Relaxed structures from a DFT study of these cases:
- an O vacancy with added H near the interface of Al2O3 on GaN(0001)
- an O vacancy near the interface of Al2O3 on GaN(0001)

They can include metastable forms and reference structures, such as a clean host or a free molecule. Learned potentials proposed many of the starting structures, and made any amorphous part.

A periodic cell (Al52Ga75H4N75O78, charge +2), relaxed in HSE06:
284
Lattice="11.4785 0 0 -0.4415 11.47 0 -0.3313 -0.3754 23.6772" pbc="T T T"
N 7.837 5.487 0.048
N 0.786 10.077 0.035
N 8.726 2.443 0.127
N 2.518 4 0.101
N 10.94 4.777 0.116
N 6.524 0.165 0.243
N 0.323 1.68 0.204
N 4.727 6.256 0.172
N 6.939 8.54 0.164
N 3.883 9.354 0.18
N 1.667 7.057 0.267
N 10.02 7.83 0.312
N 9.146 10.875 0.307
Ga 5.145 1.477 0.68
Ga 2.14 2.191 0.718
Ga 7.342 3.727 0.683
Ga 2.531 10.618 0.748
Ga 10.464 3.006 0.772
Ga 4.298 4.464 0.766
Ga 1.203 5.239 0.805
Ga 9.564 5.993 0.801
Ga 6.533 6.741 0.781
Ga 3.461 7.568 0.825
Ga 0.324 8.351 0.839
Ga 5.645 9.82 0.827
Ga 10.96 11.329 0.804
Ga 8.286 0.72 0.862
Ga 8.66 9.073 0.901
N 5.17 1.446 2.671
N 2.099 2.205 2.688
N 10.489 2.974 2.728
N 7.38 3.73 2.682
N 4.293 4.492 2.727
N 6.512 6.787 2.741
N 2.527 10.623 2.715
N 10.943 11.375 2.748
N 8.273 0.692 2.789
N 1.212 5.264 2.751
N 9.597 6.014 2.756
N 3.422 7.564 2.764
N 0.338 8.333 2.776
N 8.704 9.09 2.822
N 5.629 9.855 2.767
Ga 3.418 0.937 3.344
Ga 5.625 3.218 3.336
Ga 6.491 0.185 3.364
Ga 0.339 1.699 3.359
Ga 8.714 2.487 3.366
Ga 2.533 3.981 3.364
Ga 10.927 4.752 3.386
Ga 7.826 5.502 3.359
Ga 4.746 6.276 3.364
Ga 1.656 7.046 3.393
Ga 10.043 7.803 3.389
Ga 6.937 8.57 3.406
Ga 3.853 9.358 3.373
Ga 0.782 10.112 3.404
Ga 9.167 10.884 3.395
N 6.501 0.188 5.32
N 3.41 0.943 5.313
N 0.336 1.7 5.325
N 8.726 2.48 5.329
N 5.628 3.234 5.304
N 2.526 3.992 5.332
N 10.93 4.758 5.347
N 7.834 5.527 5.317
N 4.742 6.298 5.326
N 1.649 7.049 5.349
N 10.05 7.816 5.346
N 3.85 9.362 5.332
N 9.172 10.887 5.348
N 6.95 8.595 5.355
N 0.771 10.11 5.355
Ga 8.276 0.688 5.941
Ga 5.173 1.457 5.938
Ga 7.394 3.748 5.939
Ga 4.3 4.508 5.927
Ga 6.515 6.804 5.945
Ga 3.413 7.574 5.949
Ga 5.618 9.876 5.95
Ga 11.377 -0.078 5.981
Ga 2.092 2.211 5.968
Ga 10.496 2.972 5.966
Ga 1.21 5.271 5.983
Ga 9.597 6.034 5.956
Ga 0.331 8.326 5.986
Ga 8.731 9.098 5.964
Ga 2.53 10.636 5.968
N -0.089 -0.083 7.948
N 8.28 0.683 7.9
N 5.165 1.47 7.899
N 2.089 2.218 7.949
N 10.509 2.968 7.939
N 7.403 3.76 7.901
N 4.298 4.527 7.89
N 9.596 6.04 7.915
N 6.523 6.83 7.902
N 3.404 7.587 7.913
N 8.748 9.105 7.927
N 5.614 9.895 7.909
N 2.518 10.643 7.932
N 1.204 5.278 7.971
N 0.337 8.323 7.956
Ga 6.506 0.217 8.52
Ga 8.723 2.464 8.504
Ga 5.63 3.254 8.483
Ga 2.55 4.003 8.536
Ga 7.834 5.551 8.535
Ga 4.751 6.322 8.476
Ga 6.962 8.633 8.5
Ga 3.848 9.375 8.524
Ga 3.416 0.943 8.557
Ga 0.336 1.682 8.596
Ga 10.891 4.769 8.56
Ga 1.662 7.067 8.586
Ga 10.05 7.807 8.573
Ga 0.772 10.098 8.6
Ga 9.177 10.897 8.554
N 8.725 2.468 10.447
N 5.638 3.281 10.438
N 4.761 6.35 10.418
N 6.482 0.275 10.482
N 3.408 0.945 10.549
N 2.58 4.007 10.534
N 10.854 4.769 10.544
N 7.805 5.57 10.513
N 10.05 7.786 10.54
N 6.962 8.695 10.451
N 3.838 9.393 10.483
N 9.196 10.916 10.512
N 0.341 1.657 10.622
N 1.688 7.041 10.611
N 0.783 10.047 10.58
Ga 7.417 3.753 11.009
Ga 4.373 4.583 11.023
Ga 1.182 5.233 11.045
Ga 6.498 6.898 11.035
Ga 5.609 9.964 11.025
Ga 5.162 1.54 11.091
Ga 2.111 2.228 11.125
Ga 10.453 2.949 11.078
Ga 3.483 7.616 11.094
Ga 8.752 9.142 11.067
Ga 8.272 0.697 11.156
Ga 0.316 8.267 11.249
Ga 2.522 10.623 11.18
Ga -0.099 -0.179 11.269
Ga 9.527 6.054 11.255
H 8.257 0.67 12.7
O 6.534 7.395 12.835
O 4.856 2.059 12.938
O 7.428 3.467 12.868
O 4.825 4.828 12.894
O 0.938 4.981 12.896
O 3.963 7.583 12.933
O 8.986 9.022 12.916
O 5.295 10.1 12.862
O 10.432 2.929 13.018
O 1.994 2.412 13.077
O 9.025 6.178 13.144
O 0.189 7.906 13.147
O -0.337 10.753 13.098
O 2.526 10.825 13.085
Al 8.1 7.69 13.627
Al 0.592 3.386 13.659
Al 5.761 3.48 13.704
Al 5.346 8.53 13.71
Al 8.836 2.994 13.912
Al 4.053 6.088 13.853
Al 0.847 6.435 13.935
Al 4.097 10.88 14.023
Al 3.448 2.156 14.065
Al 10.496 9.224 14.062
Al 1.078 11.107 14.252
O 2.46 6.189 14.643
O 8.699 1.381 14.766
Al 9.362 5.929 14.93
O 6.834 8.455 14.921
O 5.641 0.485 14.956
O 4.259 3.475 14.98
O 4.368 9.411 15.048
O 3.259 0.701 15.107
O 0.501 0.83 15.138
O -0.287 5.857 15.097
O 9.395 7.8 15.108
O 6.843 3.124 15.161
O 9.35 4.092 15.219
O 0.626 9.658 15.22
Al 10.211 0.507 15.31
O 9.343 10.297 15.266
Al 7.049 1.361 15.444
O 0.672 3.372 15.403
O 4.827 6.523 15.404
O 7.544 5.835 15.622
Al 8.047 9.34 15.971
Al 10.948 4.485 16.227
Al 6.456 7.13 16.207
Al 3.112 6.607 16.266
Al 7.472 4.233 16.434
Al 4.584 0.916 16.497
Al 5.122 9.671 16.608
Al 0.575 1.961 16.655
Al 4.356 3.956 16.713
O 6.822 10.45 16.717
O 10.334 1.37 16.811
O 2.113 7.816 16.911
Al 0.962 9.097 16.863
O 6.37 1.445 17.078
O 9.823 5.755 17.072
O 7.917 8.009 17.16
O 3.91 2.355 17.317
O 3.211 5.181 17.329
Al 9.587 7.475 17.279
O 5.933 4.52 17.405
O 5.324 8.049 17.351
O 10.746 8.788 17.45
O 4.166 10.877 17.476
O -0.185 3.467 17.644
O 8.536 3.74 17.788
Al 7.144 0.243 18.038
O 1.519 1.373 18.055
Al 9.62 2.381 18.051
O 1.555 9.875 18.405
O 8.546 1.031 18.631
Al 9.098 5.258 18.795
Al 3.321 2.326 19.003
O 9.686 7.13 19.101
Al 5.022 7.697 19.084
Al 10.309 9.323 19.134
Al 1.544 -0.024 19.178
O 2.103 3.653 19.302
Al 5.857 4.652 19.285
Al 2.865 5.307 19.32
O 5.914 10.809 19.331
O -0.628 11.018 19.275
O 4.589 6.016 19.362
O 1.585 6.589 19.413
O 3.718 8.838 19.412
O 8.688 10.046 19.359
Al 4.089 10.661 19.415
Al 0.276 3.418 19.462
O 3.375 0.597 19.579
O 10.527 2.121 19.579
O 10.668 4.886 19.65
Al 1.92 8.419 19.553
Al 9.841 0.436 19.707
O 4.797 3.259 19.684
O 7.534 5.157 19.716
Al -0.204 6.634 19.909
O 6.46 8.09 19.945
Al 7.115 9.665 19.913
O 0.112 8.491 20.059
O 1.57 -0.3 21.119
O 6.723 2.1 21.345
O 0.546 3.567 21.347
O 3.021 5.116 21.276
O 3.946 10.62 21.337
O 9.262 0.584 21.413
O 2.025 8.614 21.418
O 3.388 2.269 21.544
O 5.777 4.784 21.492
Al 5.224 2.927 21.583
O 8.941 3.838 21.611
O 10.8 6.337 21.633
Al 3.13 0.445 21.705
Al 7.588 5.109 21.688
O 8.005 6.899 21.733
O 4.8 7.624 21.734
O 10.029 9.251 21.741
O 7.247 9.715 21.666
Al 0.486 9.568 21.761
Al 8.328 2.118 21.923
Al 2.235 3.631 21.899
Al 10.6 4.508 21.89
Al 6.607 8.038 21.911
Al 4.435 5.885 21.992
Al 3.628 8.985 21.999
Al 9.605 7.523 22.169
Al 8.758 10.447 22.175
H 6.23 -0.24 22.901
H -0.02 1.291 22.862
H 1.323 6.71 22.926
N 3.073 0.508 23.665
N 5.244 2.862 23.654

A periodic cell (Al52Ga75H4N75O79), relaxed in r2SCAN:
285
Lattice="11.4785 0 0 -0.4415 11.47 0 -0.3313 -0.3754 23.6772" pbc="T T T"
N 0.788 10.085 0.037
N 2.51 4.002 0.101
N 10.94 4.791 0.088
N 7.828 5.488 0.059
N 0.315 1.689 0.197
N 8.71 2.471 0.161
N 4.719 6.252 0.187
N 6.926 8.522 0.199
N 3.875 9.358 0.163
N 6.511 0.172 0.253
N 1.664 7.061 0.253
N 10.017 7.815 0.301
N 9.134 10.878 0.258
Ga 5.135 1.482 0.674
Ga 2.132 2.191 0.709
Ga 7.324 3.736 0.695
Ga 2.525 10.621 0.736
Ga 8.291 0.717 0.837
Ga 10.463 3.024 0.757
Ga 4.289 4.461 0.767
Ga 1.195 5.245 0.787
Ga 9.559 5.99 0.789
Ga 6.527 6.73 0.794
Ga 3.457 7.575 0.811
Ga 0.316 8.357 0.817
Ga 5.637 9.821 0.816
Ga 10.94 11.327 0.77
Ga 8.665 9.08 0.871
N 5.168 1.446 2.675
N 2.097 2.204 2.685
N 10.493 2.978 2.722
N 7.375 3.731 2.698
N 4.29 4.49 2.734
N 1.212 5.266 2.743
N 2.529 10.623 2.712
N 10.94 11.375 2.731
N 8.276 0.689 2.778
N 9.598 6.01 2.755
N 6.51 6.78 2.756
N 3.421 7.565 2.758
N 0.339 8.332 2.764
N 8.708 9.09 2.806
N 5.627 9.855 2.764
Ga 3.417 0.936 3.339
Ga 0.337 1.696 3.347
Ga 5.623 3.216 3.339
Ga 6.494 0.185 3.353
Ga 8.716 2.484 3.354
Ga 2.529 3.979 3.359
Ga 10.93 4.752 3.381
Ga 7.829 5.499 3.361
Ga 4.742 6.275 3.362
Ga 1.656 7.047 3.382
Ga 10.044 7.802 3.373
Ga 6.941 8.57 3.392
Ga 3.853 9.358 3.367
Ga 0.78 10.113 3.386
Ga 9.169 10.882 3.381
N 6.509 0.186 5.315
N 3.416 0.939 5.31
N 0.342 1.695 5.319
N 8.736 2.475 5.324
N 5.634 3.23 5.309
N 2.531 3.988 5.331
N 10.939 4.753 5.344
N 7.843 5.522 5.319
N 4.747 6.294 5.324
N 1.656 7.045 5.341
N 10.058 7.811 5.336
N 6.958 8.592 5.345
N 3.856 9.358 5.328
N 0.777 10.107 5.343
N 9.18 10.882 5.339
Ga 8.285 0.683 5.936
Ga 5.18 1.45 5.938
Ga 7.404 3.743 5.94
Ga 4.305 4.504 5.928
Ga 6.523 6.8 5.939
Ga 3.419 7.571 5.947
Ga 5.627 9.872 5.943
Ga 11.384 -0.083 5.976
Ga 2.097 2.205 5.967
Ga 10.505 2.968 5.965
Ga 1.218 5.268 5.983
Ga 9.607 6.03 5.953
Ga 0.339 8.323 5.979
Ga 8.74 9.094 5.957
Ga 2.535 10.631 5.965
N -0.074 -0.091 7.941
N 8.296 0.674 7.896
N 5.176 1.461 7.897
N 2.102 2.208 7.947
N 10.525 2.962 7.939
N 7.418 3.751 7.899
N 4.312 4.521 7.887
N 9.611 6.031 7.908
N 6.538 6.822 7.893
N 3.42 7.581 7.906
N 0.353 8.316 7.945
N 8.765 9.097 7.916
N 5.627 9.889 7.9
N 2.531 10.636 7.926
N 1.218 5.272 7.968
Ga 6.52 0.209 8.522
Ga 8.739 2.454 8.509
Ga 5.645 3.245 8.486
Ga 2.564 3.994 8.539
Ga 7.851 5.545 8.541
Ga 4.767 6.318 8.479
Ga 6.977 8.625 8.496
Ga 3.862 9.368 8.527
Ga 3.429 0.933 8.566
Ga 0.349 1.671 8.605
Ga 10.905 4.764 8.571
Ga 1.679 7.063 8.592
Ga 10.068 7.796 8.575
Ga 0.786 10.088 8.605
Ga 9.193 10.886 8.558
N 8.747 2.454 10.449
N 5.659 3.27 10.433
N 4.784 6.343 10.414
N 6.981 8.683 10.433
N 6.503 0.267 10.477
N 2.601 3.993 10.526
N 10.877 4.765 10.549
N 7.83 5.561 10.51
N 10.077 7.77 10.524
N 3.858 9.387 10.478
N 9.218 10.902 10.508
N 3.425 0.93 10.554
N 0.359 1.64 10.622
N 1.716 7.036 10.601
N 0.804 10.034 10.575
Ga 7.44 3.746 11.012
Ga 4.392 4.575 11.021
Ga 1.21 5.23 11.048
Ga 5.634 9.95 11.028
Ga 5.181 1.529 11.102
Ga 2.128 2.216 11.138
Ga 10.477 2.943 11.083
Ga 6.524 6.889 11.051
Ga 3.51 7.611 11.11
Ga 8.771 9.119 11.065
Ga 8.294 0.68 11.168
Ga 2.538 10.605 11.198
Ga 9.546 6.055 11.297
Ga 0.335 8.254 11.267
Ga -0.52 11.268 11.294
H 8.276 0.637 12.701
O 6.573 7.394 12.83
O 4.868 2.053 12.933
O 7.446 3.45 12.86
O 4.842 4.824 12.873
O 1.024 4.977 12.892
O 4 7.588 12.932
O 9.014 8.98 12.877
O 5.336 10.09 12.851
O 10.463 2.941 13.011
O 2.005 2.397 13.075
O 9.053 6.164 13.139
O 0.226 7.878 13.135
O -0.292 10.707 13.096
O 2.55 10.782 13.097
Al 0.62 3.402 13.67
Al 5.776 3.482 13.708
Al 8.119 7.705 13.692
Al 5.429 8.527 13.746
Al 4.064 6.085 13.842
Al 8.863 2.981 13.904
Al 0.876 6.426 13.955
Al 4.135 10.851 14.023
Al 3.456 2.134 14.069
Al 10.462 9.196 14.102
Al 1.09 11.033 14.296
O 8.719 1.374 14.744
O 2.487 6.208 14.681
O 5.676 0.466 14.942
O 4.254 3.479 14.954
O -0.288 5.763 15.03
Al 9.366 5.919 14.965
O 6.889 8.441 14.951
O 4.431 9.405 15.037
O 3.287 0.675 15.108
O 9.462 7.79 15.082
O 9.276 10.292 15.127
O 0.513 0.78 15.153
O 6.832 3.093 15.154
O 9.347 4.033 15.241
Al 10.207 0.456 15.318
O 0.625 9.581 15.262
Al 7.078 1.347 15.427
O 0.7 3.347 15.408
O 7.527 5.755 15.426
O 4.895 6.465 15.363
Al 10.955 4.487 16.246
Al 6.529 7.061 16.18
Al 3.269 6.626 16.272
Al 8.254 9.279 16.279
Al 7.546 4.227 16.374
Al 4.624 0.877 16.493
Al 0.573 1.941 16.642
Al 5.129 9.58 16.638
Al 4.387 3.951 16.684
O 10.327 1.36 16.805
Al 1.127 8.86 16.835
O 2.668 8.074 16.866
O 6.85 10.331 16.876
O 9.734 5.706 17.017
O 6.408 1.409 17.065
O 7.902 7.669 17.132
O 3.95 2.341 17.286
O 3.253 5.18 17.326
Al 9.754 7.506 17.33
O 5.968 4.528 17.357
O 0.044 7.634 17.407
O 5.355 7.968 17.354
O 9.615 9.344 17.494
O 4.193 10.848 17.483
O -0.175 3.447 17.637
O 8.502 3.705 17.805
O 1.553 1.391 18.043
Al 7.158 0.223 18.057
Al 9.61 2.37 18.051
O 1.519 9.864 18.374
O 8.567 1 18.663
Al 9.06 5.308 18.759
Al 3.28 2.316 18.94
Al 1.519 -0.038 19.142
O 9.594 7.098 19.148
Al 5.037 7.702 19.075
Al 10.158 9.454 19.136
Al 5.862 4.641 19.217
O 2.106 3.674 19.282
Al 2.883 5.329 19.317
O -0.664 11.107 19.286
Al 0.274 3.459 19.443
O 4.616 6.015 19.381
O 1.642 6.626 19.445
Al 4.07 10.675 19.409
O 5.877 10.924 19.409
Al 1.889 8.447 19.535
O 3.728 8.852 19.465
O 3.358 0.603 19.577
O 10.509 2.184 19.601
O 10.672 4.911 19.608
O 4.793 3.258 19.659
O 7.505 5.149 19.724
Al -0.211 6.709 19.75
Al 9.842 0.529 19.819
O 8.673 10.192 19.898
O 6.443 8.173 19.98
O 0.036 8.578 20.007
Al 7.009 9.78 20.061
O 1.549 -0.292 21.118
O 0.55 3.582 21.336
O 3.024 5.111 21.286
O 6.727 2.114 21.365
O 1.982 8.62 21.41
O 3.924 10.634 21.354
O 9.306 0.695 21.531
O 5.765 4.772 21.535
O 3.389 2.276 21.556
Al 5.216 2.936 21.554
O 8.939 3.878 21.616
O 10.837 6.369 21.572
Al 3.111 0.453 21.691
Al 7.569 5.124 21.66
O 7.985 6.915 21.746
Al 0.446 9.566 21.737
Al 10.611 4.559 21.828
O 4.785 7.614 21.757
O 10.045 9.228 21.836
O 7.099 9.77 21.817
Al 2.23 3.634 21.894
Al 6.58 8.045 21.945
Al 8.329 2.172 21.961
Al 4.431 5.878 21.999
Al 3.602 8.981 21.962
Al 9.62 7.504 22.139
Al 8.733 10.445 22.076
H 6.22 -0.247 22.91
H -0.039 1.304 22.853
H 1.314 6.714 22.909
N 3.062 0.514 23.666
N 5.234 2.863 23.666
